magnesium tin nitride (P4̄m2) (temperature: 300) was studied in Boltzmann equation in PET-MAD, on a structure that the potential relaxed and DFT didn't, where its MLIP-BTE fraction of phonon thermal conductivity arising from intermode tunneling at 300 K equals 0.08 %, its fraction of the scattering of heat-carrying phonons arising from four-phonon (4ph) processes at 300 K in a Boltzmann transport calculation with a machine learning interatomic potential (MLIP) equals 2.9 %, its mean free path above which phonons carry half of the heat at 300 K (Boltzmann transport, machine-learned potential) equals 182.4 nm, its lattice contribution to the a-axis thermal conductivity at 300 K (MLFF + BTE) equals 91.88 W/(m·K), its lattice thermal conductivity κ_b at 300 K from BTE calculations with an ML potential equals 91.88 W/(m·K) and its c-axis lattice thermal conductivity at 300 K from the Boltzmann transport equation with a machine-learned potential equals 55.53 W/(m·K). Within Boltzmann equation in PET-MAD, on a structure that the potential relaxed and DFT didn't, AlCoB₂O₆ (R3̄) (temperature: 300) is found to have a MLIP-BTE fraction of phonon thermal conductivity arising from intermode tunneling at 300 K of 0.72 %, a fraction of the scattering of heat-carrying phonons arising from four-phonon (4ph) processes at 300 K in a Boltzmann transport calculation with a machine learning interatomic potential (MLIP) of 2.2 %, a mean free path above which phonons carry half of the heat at 300 K (Boltzmann transport, machine-learned potential) of 62.8 nm, a lattice contribution to the a-axis thermal conductivity at 300 K (MLFF + BTE) of 50.08 W/(m·K), a lattice thermal conductivity κ_b at 300 K from BTE calculations with an ML potential of 50.08 W/(m·K) and a c-axis lattice thermal conductivity at 300 K from the Boltzmann transport equation with a machine-learned potential of 40.04 W/(m·K). Cs3GaO3 (P21/c) (temperature: 300) was studied in Boltzmann equation in PET-MAD, on a structure that the potential relaxed and DFT didn't, where its MLIP-BTE fraction of phonon thermal conductivity arising from intermode tunneling at 300 K equals 39.35 %, its fraction of the scattering of heat-carrying phonons arising from four-phonon (4ph) processes at 300 K in a Boltzmann transport calculation with a machine learning interatomic potential (MLIP) equals 10.7 %, its mean free path above which phonons carry half of the heat at 300 K (Boltzmann transport, machine-learned potential) equals 3.4 nm, its lattice contribution to the a-axis thermal conductivity at 300 K (MLFF + BTE) equals 0.56 W/(m·K), its lattice thermal conductivity κ_b at 300 K from BTE calculations with an ML potential equals 0.48 W/(m·K) and its c-axis lattice thermal conductivity at 300 K from the Boltzmann transport equation with a machine-learned potential equals 0.53 W/(m·K). Within Boltzmann equation in PET-MAD, on a structure that the potential relaxed and DFT didn't, PbCa₄O₅ (P2₁/c) (temperature: 300) is found to have a MLIP-BTE fraction of phonon thermal conductivity arising from intermode tunneling at 300 K of 33.28 %, a fraction of the scattering of heat-carrying phonons arising from four-phonon (4ph) processes at 300 K in a Boltzmann transport calculation with a machine learning interatomic potential (MLIP) of 6.1 %, a mean free path above which phonons carry half of the heat at 300 K (Boltzmann transport, machine-learned potential) of 18.9 nm, a lattice contribution to the a-axis thermal conductivity at 300 K (MLFF + BTE) of 2.51 W/(m·K), a lattice thermal conductivity κ_b at 300 K from BTE calculations with an ML potential of 3.96 W/(m·K) and a c-axis lattice thermal conductivity at 300 K from the Boltzmann transport equation with a machine-learned potential of 2.35 W/(m·K). AlMgLiF₆ (P312) (temperature: 300) was studied in Boltzmann equation in PET-MAD, on a structure that the potential relaxed and DFT didn't, where its MLIP-BTE fraction of phonon thermal conductivity arising from intermode tunneling at 300 K equals 10.00 %, its fraction of the scattering of heat-carrying phonons arising from four-phonon (4ph) processes at 300 K in a Boltzmann transport calculation with a machine learning interatomic potential (MLIP) equals 7.0 %, its mean free path above which phonons carry half of the heat at 300 K (Boltzmann transport, machine-learned potential) equals 11.6 nm, its lattice contribution to the a-axis thermal conductivity at 300 K (MLFF + BTE) equals 6.38 W/(m·K), its lattice thermal conductivity κ_b at 300 K from BTE calculations with an ML potential equals 6.38 W/(m·K) and its c-axis lattice thermal conductivity at 300 K from the Boltzmann transport equation with a machine-learned potential equals 9.23 W/(m·K). ZnSnN2 (I-42d) (temperature: 300) was studied in Boltzmann equation in PET-MAD, on a structure that the potential relaxed and DFT didn't, where its MLIP-BTE fraction of phonon thermal conductivity arising from intermode tunneling at 300 K equals 0.76 %, its fraction of the scattering of heat-carrying phonons arising from four-phonon (4ph) processes at 300 K in a Boltzmann transport calculation with a machine learning interatomic potential (MLIP) equals 5.4 %, its mean free path above which phonons carry half of the heat at 300 K (Boltzmann transport, machine-learned potential) equals 189.4 nm, its lattice contribution to the a-axis thermal conductivity at 300 K (MLFF + BTE) equals 45.84 W/(m·K), its lattice thermal conductivity κ_b at 300 K from BTE calculations with an ML potential equals 45.84 W/(m·K) and its c-axis lattice thermal conductivity at 300 K from the Boltzmann transport equation with a machine-learned potential equals 49.43 W/(m·K). Zn5Ni2O9 (I41/acd) (temperature: 300) was studied in Boltzmann equation in PET-MAD, on a structure that the potential relaxed and DFT didn't, where its MLIP-BTE fraction of phonon thermal conductivity arising from intermode tunneling at 300 K equals 18.99 %, its fraction of the scattering of heat-carrying phonons arising from four-phonon (4ph) processes at 300 K in a Boltzmann transport calculation with a machine learning interatomic potential (MLIP) equals 4.4 %, its mean free path above which phonons carry half of the heat at 300 K (Boltzmann transport, machine-learned potential) equals 50.1 nm, its lattice contribution to the a-axis thermal conductivity at 300 K (MLFF + BTE) equals 3.97 W/(m·K), its lattice thermal conductivity κ_b at 300 K from BTE calculations with an ML potential equals 3.97 W/(m·K) and its c-axis lattice thermal conductivity at 300 K from the Boltzmann transport equation with a machine-learned potential equals 4.46 W/(m·K). Within Boltzmann equation in PET-MAD, on a structure that the potential relaxed and DFT didn't, CaBe2As2 (P-3m1) (temperature: 300, grain: 50) is found to have a MLIP-BTE fraction of phonon thermal conductivity arising from intermode tunneling at 300 K of 0.45 %, a fraction of the scattering of heat-carrying phonons arising from four-phonon (4ph) processes at 300 K in a Boltzmann transport calculation with a machine learning interatomic potential (MLIP) of 13.9 %, a mean free path above which phonons carry half of the heat at 300 K (Boltzmann transport, machine-learned potential) of 48.9 nm, a lattice contribution to the a-axis thermal conductivity at 300 K (MLFF + BTE) of 28.71 W/(m·K), a lattice thermal conductivity κ_b at 300 K from BTE calculations with an ML potential of 28.71 W/(m·K) and a c-axis lattice thermal conductivity at 300 K from the Boltzmann transport equation with a machine-learned potential of 15.10 W/(m·K). Within Boltzmann equation in PET-MAD, on a structure that the potential relaxed and DFT didn't, Mg2BeS3 (Imm2) (temperature: 300) is found to have a MLIP-BTE fraction of phonon thermal conductivity arising from intermode tunneling at 300 K of 0.58 %, a fraction of the scattering of heat-carrying phonons arising from four-phonon (4ph) processes at 300 K in a Boltzmann transport calculation with a machine learning interatomic potential (MLIP) of 6.8 %, a mean free path above which phonons carry half of the heat at 300 K (Boltzmann transport, machine-learned potential) of 66.9 nm, a lattice contribution to the a-axis thermal conductivity at 300 K (MLFF + BTE) of 24.90 W/(m·K), a lattice thermal conductivity κ_b at 300 K from BTE calculations with an ML potential of 24.80 W/(m·K) and a c-axis lattice thermal conductivity at 300 K from the Boltzmann transport equation with a machine-learned potential of 24.68 W/(m·K). PdSnS (Pca21) (temperature: 300) was studied in Boltzmann equation in PET-MAD, on a structure that the potential relaxed and DFT didn't, where its MLIP-BTE fraction of phonon thermal conductivity arising from intermode tunneling at 300 K equals 1.00 %, its fraction of the scattering of heat-carrying phonons arising from four-phonon (4ph) processes at 300 K in a Boltzmann transport calculation with a machine learning interatomic potential (MLIP) equals 4.0 %, its mean free path above which phonons carry half of the heat at 300 K (Boltzmann transport, machine-learned potential) equals 107.7 nm, its lattice contribution to the a-axis thermal conductivity at 300 K (MLFF + BTE) equals 10.92 W/(m·K), its lattice thermal conductivity κ_b at 300 K from BTE calculations with an ML potential equals 9.19 W/(m·K) and its c-axis lattice thermal conductivity at 300 K from the Boltzmann transport equation with a machine-learned potential equals 11.69 W/(m·K). YNb3O6 (P6322) (temperature: 300) was studied in Boltzmann equation in PET-MAD, on a structure that the potential relaxed and DFT didn't, where its MLIP-BTE fraction of phonon thermal conductivity arising from intermode tunneling at 300 K equals 1.71 %, its fraction of the scattering of heat-carrying phonons arising from four-phonon (4ph) processes at 300 K in a Boltzmann transport calculation with a machine learning interatomic potential (MLIP) equals 5.0 %, its mean free path above which phonons carry half of the heat at 300 K (Boltzmann transport, machine-learned potential) equals 57.0 nm, its lattice contribution to the a-axis thermal conductivity at 300 K (MLFF + BTE) equals 26.52 W/(m·K), its lattice thermal conductivity κ_b at 300 K from BTE calculations with an ML potential equals 26.52 W/(m·K) and its c-axis lattice thermal conductivity at 300 K from the Boltzmann transport equation with a machine-learned potential equals 12.92 W/(m·K). Within Boltzmann equation in PET-MAD, on a structure that the potential relaxed and DFT didn't, ScCs₃B₂O₆ (P2₁) (temperature: 300) is found to have a MLIP-BTE fraction of phonon thermal conductivity arising from intermode tunneling at 300 K of 43.67 %, a fraction of the scattering of heat-carrying phonons arising from four-phonon (4ph) processes at 300 K in a Boltzmann transport calculation with a machine learning interatomic potential (MLIP) of 19.5 %, a mean free path above which phonons carry half of the heat at 300 K (Boltzmann transport, machine-learned potential) of 7.3 nm, a lattice contribution to the a-axis thermal conductivity at 300 K (MLFF + BTE) of 0.51 W/(m·K), a lattice thermal conductivity κ_b at 300 K from BTE calculations with an ML potential of 0.59 W/(m·K) and a c-axis lattice thermal conductivity at 300 K from the Boltzmann transport equation with a machine-learned potential of 0.36 W/(m·K).